Task: estimate the ωB97M-V//ωB97X-D3(BJ) result for the Br⁻ + MoBr4 dissociation channel of isolated MoBr5⁻ (remark: not checked against measurements).
Answer: energy of dissociation at 0 K 2.17 eV

Q: What does ωB97M-V//ωB97X-D3(BJ) give for the gas-phase dissociation GaMe2(NEt2)⁺ → GaMe2 + NEt2⁺ (rearranged) (remark: not checked against measurements)?
A: The energy of dissociation at 0 K is 1.18 eV.

Q: What does ωB97M-V//ωB97X-D3(BJ) give for the gas-phase dissociation Se(OEt)⁻ → Se⁻ + OEt (remark: not checked against measurements; a structure keeps a stray imaginary mode)?
A: The energy of dissociation at 0 K is 2.16 eV.

Q: What does ωB97M-V//ωB97X-D3(BJ) give for the gas-phase dissociation TiCl3(OtBu)⁻ → TiCl3 + OtBu⁻ (remark: not checked against measurements)?
A: The energy of dissociation at 0 K is 4.63 eV.

Q: What does ωB97M-V//ωB97X-D3(BJ) give for the gas-phase dissociation GaCl(OiPr)⁺ → Ga(OiPr) + Cl⁺ (remark: not checked against measurements; the ion is at best metastable)?
A: The energy of dissociation at 0 K is 7.66 eV.

Q: What does ωB97M-V//ωB97X-D3(BJ) give for NS⁺ → S⁺ + N (gas phase) (remark: not checked against measurements)?
A: The energy of dissociation at 0 K is 6.39 eV.

Q: What does ωB97M-V//ωB97X-D3(BJ) give for the gas-phase dissociation TaO2Cl⁻ → TaO2 + Cl⁻ (remark: not checked against measurements)?
A: The energy of dissociation at 0 K is 3.84 eV.

Task: estimate the ωB97M-V//ωB97X-D3(BJ) result for the gas-phase release of a singly charged iodine cation from TaI2⁺ to form TaI (remark: not checked against measurements; includes a large, rough spin-orbit shift; a ground state's spin is unsure).
Answer: energy of dissociation at 0 K 6.79 eV

Q: What does ωB97M-V//ωB97X-D3(BJ) give for the gas-phase dissociation GaHEt⁺ → GaH + C2H5⁺ (remark: not checked against measurements)?
A: The energy of dissociation at 0 K is 2.92 eV.

Q: What does ωB97M-V//ωB97X-D3(BJ) give for the gas-phase dissociation Al(OAc)⁺ → Al + OAc⁺ (rearranged) (remark: not checked against measurements)?
A: The energy of dissociation at 0 K is 5.13 eV.

Q: What does ωB97M-V//ωB97X-D3(BJ) give for the gas-phase release of a singly charged chlorine cation from ScCl3(PH3)⁺ to form ScCl2(PH3) (remark: not checked against measurements)?
A: The energy of dissociation at 0 K is 8.11 eV.

Q: What does ωB97M-V//ωB97X-D3(BJ) give for the reaction Sc(SH)3⁺(g) → Sc(SH)2⁺(g) + SH(g) (remark: not checked against measurements)?
A: The energy of dissociation at 0 K is 1.58 eV.

Q: What does ωB97M-V//ωB97X-D3(BJ) give for the gas-phase dissociation C2F5Cl⁻ (much stretched) → CF2Cl + CF3⁻ (parent molecule: chloropentafluoroethane) (remark: not checked against measurements)?
A: The energy of dissociation at 0 K is 2.79 eV.

Q: What does ωB97M-V//ωB97X-D3(BJ) give for the gas-phase dissociation GeCpCl3⁻ → GeCpCl2⁻ (rearranged) + Cl (remark: not checked against measurements)?
A: The energy of dissociation at 0 K is 1.90 eV.

Q: What does ωB97M-V//ωB97X-D3(BJ) give for bond cleavage in gaseous ZrCl(NH2)2⁻ yielding Zr(NH2)2⁻ and a neutral Cl atom (remark: not checked against measurements)?
A: The energy of dissociation at 0 K is 5.46 eV.

Task: estimate the ωB97M-V//ωB97X-D3(BJ) result for gas-phase cleavage of AlH(SH)⁺ into AlH and SH with charge retention on SH (remark: not checked against measurements).
Answer: energy of dissociation at 0 K 5.86 eV